Crystal	Space group	Case	Method	Elastic shear modulus [GPa]	Young's modulus [GPa]
LuCo3B2	P6/mmm, No. 191	no spin	DFT (r2SCAN)	141	352
CsAg3O4	P4/mmm, No. 123	-	DFT (r2SCAN)	17	44
ScPtSi	Pnma, No. 62	-	DFT (r2SCAN)	67.1	177
Ca2Be2AsP3	Pm, No. 6	-	DFT (r2SCAN)	51	123
CdTe2	Pa-3	-	DFT (r2SCAN)	16	43
PtAu7In2	Cmmm	-	DFT (r2SCAN)	20	58
SrCo2BeSi	I4mm	-	DFT (r2SCAN)	54	130
Li2Ta2Se3S	P3m1, No. 156	-	DFT (r2SCAN)	55.4	135
Tl2PS3	P-1, No. 2	-	r2SCAN+rVV10	8	22
YNi2In	Pmma, No. 51	-	DFT (r2SCAN)	47	122
CeOsIr	Imma, No. 74	-	DFT (r2SCAN)	64	173
rock salt thallium monoiodide	-	-	r2SCAN+rVV10	7	18
LaRuSi3	I4mm, No. 107	-	DFT (r2SCAN)	66	166
sulvanite-type copper niobium sulfide	P-43m, No. 215	-	DFT (PBE)	25	62
lithium metahafnate (Li2HfO3)	C2/c, No. 15	-	DFT (r2SCAN)	69.4	173
cesium dititanate (Cs2Ti2O5)	C2/m, No. 12	-	DFT (r2SCAN)	31	79
LiTiB4	P6/mmm, No. 191	-	DFT (r2SCAN)	122	286
MoAlSi	P3212, No. 153	no spin	DFT (r2SCAN)	131	320
LaZn3	Cmcm, No. 63	-	DFT (PBE)	20.7	56
Tl2SrO4	Fd-3m	-	r2SCAN+rVV10	19	55
delafossite copper tantalum nitride	R-3m, No. 166	no spin	DFT (r2SCAN)	67	183
ZrNiGa	Pnma, No. 62	no spin	DFT (PBE)	55	146
A15 Ti3Ir	-	-	DFT (PBE)	8	25
LaAg	Cmcm, No. 63	-	DFT (r2SCAN)	9	25